Computed values

| Crystal | Symmetry | Case | Theory | Formation energy [eV/atom] | experiment |
|---|---|---|---|---|---|
| V5P2N | Pbam | - | LDA | -1.08 | - |
| RhW$_5$Nb$_6$ | Immm, No. 71 | - | r²SCAN | -0.11 | - |
| TlYB$_2$O$_6$ | R$\bar{3}$, No. 148 | - | HSE | -2.41 | - |
| Fe2CoGa | F-43m | - | r²SCAN | -0.12 | - |
| Fe4Ta2O9 | Cc | - | r2SCAN+U | -2.29 | - |
| GaTi$_3$C$_2$ MAX phase | - | - | r²SCAN | -0.93 | - |
| Zn$_2$YNaF$_8$ | I422, No. 97 | - | r²SCAN | -3.25 | - |
| NbTe$_4$Br | C2/c, No. 15 | - | r2SCAN+rVV10 | -0.45 | - |
| AlCuTeSe | I2$_1$2$_1$2$_1$, No. 24 | - | r2SCAN+rVV10 | -0.54 | - |
| cubic ZrPbO$_3$ | - | - | r²SCAN | -2.65 | - |
| Mn$_6$Si$_2$B | P$\bar{6}$2m, No. 189 | - | GGA-PBEsol | -0.33 | - |
| CuSiO$_3$ | Pmma, No. 51 | - | r2SCAN+U+rVV10 | -2.15 | - |
| Ni$_3$Ag$_3$TeO$_8$ | C2/m, No. 12 | - | r²SCAN | -0.86 | - |
| β-Ga$_2$Se$_3$ | - | - | r²SCAN | -0.70 | Ga2Se3 (phase not stated): formation enthalpy -406 kJ/mol, or -0.841 eV/atom (298 K, emf cell) |
| Zr2Se3 | C2/m | - | r²SCAN | -1.58 | - |
| LaAsTe | Pnma, No. 62 | - | HSE | -1.50 | - |
| Ni$_8$Gd$_2$P | Amm2, No. 38 | - | r²SCAN | -0.48 | - |
| Al₄FeDy | P2₁/m | - | r²SCAN | -0.34 | - |
| AgCdInSe3 | Cm | - | r2SCAN+rVV10 | -0.56 | - |
| Cu$_2$ZrP$_2$ | P$\bar{3}$m1, No. 164 | - | r²SCAN | -0.78 | - |
| NiYSi | Pnma, No. 62 | - | r²SCAN | -0.83 | - |
| Sc4AsS3 | R-3m | - | r²SCAN | -1.99 | - |
| orthorhombic GaFeO$_3$ | - | - | r²SCAN | -1.87 | - |
| Bi$_2$Th$_3$N$_2$ | I4/mmm, No. 139 | - | r²SCAN | -1.42 | - |
| Sr2CeO4 | Pbam | - | r2SCAN+U | -3.42 | - |
| Fe$_4$CdMgO$_8$ | F$\bar{4}$3m, No. 216 | - | r2SCAN+U | -1.81 | - |
| Ru3PdGa4 | P4/mmm | - | r²SCAN | -0.42 | - |
| Sn$_4$Ni | Ccce, No. 68 | spin-unpolarized | r2SCAN+rVV10 | -0.05 | - |
| Ti4TaRe | C2/m | - | r²SCAN | -0.18 | - |
| CoFeTiSi | F$\bar{4}$3m, No. 216 | - | r²SCAN | -0.57 | - |
| TlGe$_3$SbTe$_5$ | Cm, No. 8 | - | r2SCAN+rVV10 | -0.10 | - |
| Bi$_2$CaO$_5$ | Pbca, No. 61 | - | r²SCAN | -1.67 | - |